DFT results

Hdmap adsorbed on Si-terminated NiSi2(111), Hdmap: 1-dimethylamino-2-propanol
functional: rev-vdW-DF2
d(N_ads–Si_surf), shortest: 2.09 Å
carbon–carbon bond length in the adsorbate: 1.52 Å
d_C–O of the adsorbed species: 1.44 Å
d_max(C-N) within the adsorbate: 1.50 Å

SiN(C(CH3)(NCH3))(CH3) adsorbed on Si-terminated MnP-type RhSi(011) (axes b < a < c)
functional: rev-vdW-DF2
d(N_ads–Si_surf), shortest: 1.86 Å
shortest bond between an Si atom of the adsorbate and an Si atom of the surface: 2.41 Å
d(Si_ads–Rh_surf), shortest: 2.43 Å
d_max(C-N) within the adsorbate: 1.47 Å
carbon–carbon bond length in the adsorbate: 1.50 Å
d_N–Si of the adsorbed species: 1.82 Å

SiMe3(NMe2) adsorbed on bare β-Si3N4(0001), coverage 0.67 per nm², intact
functional: r2SCAN+rVV10
remark: the surface is metastable, as it has a lower form; at best metastable, as a reacted form is lower in r2SCAN+rVV10
length of the shortest adsorbate-to-surface N-Si bond: 1.91 Å
largest change in Si–N bond distance upon adsorption: 0.166 Å
largest change in C–N bond distance upon adsorption: 0.061 Å
largest change in C–H bond distance upon adsorption: -0.016 Å

HfCp(NMe2)3 adsorbed on bare CoSi2(111), ending in a Si-Co-Si trilayer, molecular adsorption, coverage 0.91 nm⁻²
functional: rev-vdW-DF2
length of the shortest adsorbate-to-surface N-Si bond: 1.89 Å

SiH2N(CH3)2* on Si-terminated t-WSi2(112)
functional: rev-vdW-DF2
d(N_ads–Si_surf), shortest: 1.89 Å
shortest bond between an Si atom of the adsorbate and an Si atom of the surface: 2.56 Å
d(Si_ads–W_surf), shortest: 2.58 Å
d_C–N of the adsorbed species: 1.48 Å
d_N–Si of the adsorbed species: 2.04 Å
d_Si–H of the adsorbed species: 1.50 Å

SiIN(C(CH3)(NCH3))(CH3) adsorbed on Ru/Si-terminated CsCl-type RuSi(110)
functional: rev-vdW-DF2
d(N_ads–Si_surf), shortest: 1.90 Å
d(Si_ads–Ru_surf), shortest: 2.34 Å
shortest bond between an Si atom of the adsorbate and an Si atom of the surface: 2.77 Å
d_max(C-N) within the adsorbate: 1.47 Å
carbon–carbon bond length in the adsorbate: 1.50 Å
d_N–Si of the adsorbed species: 1.85 Å

atomic nitrogen on an amorphous SiO2 surface with 4.1 OH groups per nm², adsorbate density 0.69 nm^-2
functional: r2SCAN+rVV10
remark: one small patch, and a learned potential made the glass; the surface is metastable, as it has a lower form; a bond of the surface opens
length of the shortest adsorbate-to-surface N-Si bond: 1.76 Å
length of the shortest adsorbate-to-surface N-O bond: 1.37 Å
length of the shortest O-H···N H-bond, measured from the surface H atom to the acceptor: 1.78 Å

SiH2N(C(CH3)(NCH3))(CH3)(ads) on Ni2Si(100) with Ni surface termination (δ phase, axis convention b < a < c)
functional: rev-vdW-DF2
d(N_ads–Si_surf), shortest: 1.96 Å
d(Si_ads–Ni_surf), shortest: 2.20 Å
shortest bond between an Si atom of the adsorbate and an Si atom of the surface: 2.86 Å
d(H_ads–Ni_surf), shortest: 1.65 Å
d_max(C-N) within the adsorbate: 1.47 Å
carbon–carbon bond length in the adsorbate: 1.50 Å

NH2 adsorbed on Si-terminated ZrSi2(021) (axes c < a < b)
functional: rev-vdW-DF2
d(N_ads–Si_surf), shortest: 1.83 Å
d(N_ads–Zr_surf), shortest: 2.36 Å
d_N–H of the adsorbed species: 1.02 Å

SiH3N(CH3)2 adsorbed on Si-terminated tetragonal MoSi2(112)
functional: rev-vdW-DF2
d(N_ads–Si_surf), shortest: 2.02 Å
d_max(C-N) within the adsorbate: 1.50 Å
d_N–Si of the adsorbed species: 1.84 Å
d_max(Si-H) within the adsorbate: 1.50 Å

SiI2N(CH3)2 adsorbed on Si-terminated TaSi2(10-12)
functional: rev-vdW-DF2
d(N_ads–Si_surf), shortest: 1.94 Å
d(Si_ads–Ta_surf), shortest: 2.61 Å
shortest bond between an Si atom of the adsorbate and an Si atom of the surface: 2.67 Å
d_C–N of the adsorbed species: 1.49 Å
d_N–Si of the adsorbed species: 1.96 Å
d_max(Si-I) within the adsorbate: 2.54 Å

adsorbed CH3N on Ni/Si-terminated NiSi(111)
functional: rev-vdW-DF2
d(N_ads–Si_surf), shortest: 1.76 Å
d_max(C-H) within the adsorbate: 1.11 Å
d_C–N of the adsorbed species: 1.46 Å

NH2 at the mono-Cl-terminated Si(111) surface, one Cl per topmost Si, molecular adsorption, coverage 0.87 nm⁻²
functional: r2SCAN+rVV10
remark: distant slab atoms move, so it may depend on the cell's size; at best metastable, as a reacted form is lower in r2SCAN+rVV10
length of the shortest adsorbate-to-surface N-Si bond: 1.78 Å
N-H(ads)···Cl hydrogen bond length (shortest, H···Cl): 2.32 Å
largest change in N–H bond distance upon adsorption: 0.002 Å

SiH(NMe2)3 adsorbed on bare Si0.5Ge0.5(100), with buckled dimers (p(2×2)), molecular adsorption, coverage 0.82 nm⁻²
functional: r2SCAN+rVV10
remark: one random arrangement of the alloy
length of the shortest adsorbate-to-surface N-Si bond: 1.97 Å
largest change in Si–N bond distance upon adsorption: 0.178 Å
largest change in C–N bond distance upon adsorption: 0.049 Å
largest change in Si–H bond distance upon adsorption: -0.016 Å

SiClN(CH3)2 adsorbed on Si-terminated C54-TiSi2(111)
functional: rev-vdW-DF2
d(N_ads–Si_surf), shortest: 2.06 Å
d(Si_ads–Ti_surf), shortest: 2.42 Å
shortest bond between an Si atom of the adsorbate and an Si atom of the surface: 2.50 Å
d_max(C-N) within the adsorbate: 1.49 Å
d_N–Si of the adsorbed species: 1.86 Å
d_Si–Cl of the adsorbed species: 2.10 Å

SiI3N(CH3)2 on Si-terminated NbSi2(10-12)
functional: rev-vdW-DF2
d(N_ads–Si_surf), shortest: 2.30 Å
d(I_ads–Nb_surf), shortest: 2.94 Å
d(I_ads–Si_surf), shortest: 3.07 Å
d_C–N of the adsorbed species: 1.49 Å
d_N–Si of the adsorbed species: 1.82 Å
d_max(Si-I) within the adsorbate: 2.57 Å

NH adsorbed on Si-terminated PtSi(011) (axes b < a < c)
functional: rev-vdW-DF2
remark: the surface itself rearranges
d(N_ads–Si_surf), shortest: 1.74 Å
d_N–H of the adsorbed species: 1.02 Å

NH2 adsorbed on amorphous Si2N2O with 1.7 NH2, 3.4 OH and 3.4 NH per nm², molecular adsorption, coverage 0.85 nm⁻²
functional: r2SCAN+rVV10
remark: one small patch, and a learned potential made the glass; the surface is metastable, as it has a lower form; a bond of the surface opens
length of the shortest adsorbate-to-surface N-Si bond: 1.70 Å
N-H(ads)···O hydrogen bond length (shortest, H···O): 2.12 Å
largest change in N–H bond distance upon adsorption: -0.019 Å